DFT results

crystal, case, method, remark, length of the shortest nitrogen–tantalum bond [Å], distance from N to its farthest bonded Ta neighbor [Å], N–C(ads) bond length [Å]
distorted cubic TaN(100) without adsorbates, "surface N atom (bonded to 4 Ta, and to C of the adsorbate; 0.3 Å above the adsorbate-free surface's top heavy atom) beside intact adsorbed HCOOH, surface coverage 0.65 nm⁻²", r²SCAN+rVV10, "the thin slab distorts; the surface is metastable, as it has a lower form; at best metastable, as a reacted form is lower", 2.21, 2.33, 1.46